DFT results

Task: estimate the WC result for Ba1 Hf1 O6 Pt1 Sr1 [No. 8] (remark: doubtful: it includes the strain energy of another functional's geometry).
Answer: ΔEf -2.54 eV per atom

Q: What does HSE06 hybrid DFT give for Ag1 As1 Li2 S4 [No. 121]?
A: The calculated band gap is 2.59 eV.

Task: estimate the GGA-PBEsol result for Ga3 N4 Y1 [No. 121] (remark: without LO-TO splitting).
Answer: highest-frequency Γ mode without LO–TO splitting 631 cm⁻¹

Q: What does HSE06 hybrid DFT give for Ga2 Te3 [No. 166] (on the lattice of In2Te3)?
A: The density of electronic states g(E) within roughly 0.2 eV on either side of the Fermi level is 0.324 states/eV per atom.

Task: estimate the optB86b-vdW result for N4 Ti3 [No. 12] (remark: doubtful: it includes the strain energy of another functional's geometry).
Answer: ΔEf -1.62 eV per atom

Q: What does optB88-vdW give for Cu1 Ta2 V1 [No. 131]?
A: The cell volume per atom is 15.7 Å³/atom.

Task: estimate the SevenNet-0 (machine-learned potential) result for Ba3 Hg1 N2 O1 [No. 123].
Answer: elastic stiffness constant C44 24.54 GPa, Poisson's ratio (Voigt–Reuss–Hill average) 0.294, longitudinal wave velocity of the polycrystalline aggregate 3.636 km/s, transverse sound velocity vt of the polycrystalline aggregate 1.965 km/s and Debye temperature from elastic constants 224.7 K

Q: What does rVV10 give for S6 Te2 Zr1 [No. 12] (-3% biaxial strain in the (001) plane, other dimensions held)?
A: The lowest zone-center optical phonon frequency (negative if imaginary) is 43.80 cm⁻¹.

Q: What does r2SCAN meta-GGA give for Al1 As2 In5 Sb4 [No. 156]?
A: The lowest zone-center optical phonon frequency (negative if imaginary) is 24.77 cm⁻¹.

Task: estimate the MACE-MPA-0+D3(BJ) (machine-learned potential) result for Cu2 O5 Sc2 Sr3 Te2 [No. 139].
Answer: lowest zone-center optical phonon frequency (negative if imaginary) -68.64 cm⁻¹

Experimentally, SiC (6H, P63mc) has a thermal conductivity of 490 W/(m K) (single crystal, in the basal plane, 300 K, n-type, N impurity 1e17 per cm3, longitudinal heat flow). Experimentally, SiC (6H, P63mc) at ambient pressure has a thermal conductivity of 4.9 W/(cm K), or 490 W/(m K) (300 K) and a thermal conductivity of 273 W/(m K) (single crystal, along c, 300 K, semi-insulating).
Task: estimate the PET-OMat-S (machine-learned potential) result for 6H-SiC (at 5 GPa).
Answer: mean phonon thermal conductivity κph at a temperature of 300 K 374.9 W m⁻¹ K⁻¹, phonon thermal conductivity perpendicular to the c-axis at 300 K 416.1 W m⁻¹ K⁻¹, c-axis component of the lattice thermal conductivity tensor at 300 K 292.3 W m⁻¹ K⁻¹ and mean phonon thermal conductivity κph at 300 K, excluding phonon-isotope scattering 423.8 W m⁻¹ K⁻¹

Task: estimate the evGW0@r2SCAN result for C2 In1 K1 O6 [No. 148].
Answer: calculated band gap 6.86 eV